1. Cr$_{3}$Te$_{4}$ in I$\bar{4}$3m, #217: r²SCAN net magnetic moment μ 1.43 μB per atom [experimental value: Cr3Te4 (monoclinic, C2/m): saturation moment per atom = 0.986 μB]
2. Bi$_{10}$MnTe$_{7}$ in C2/m, #12: r2SCAN+rVV10 net magnetic moment μ 0.00 μB per atom
3. Ta4AgSe2 in I4/mmm: r2SCAN+rVV10 net magnetic moment μ 0.00 μB per atom
4. RhAsSe in P213: r²SCAN net magnetic moment μ 0.00 μB per atom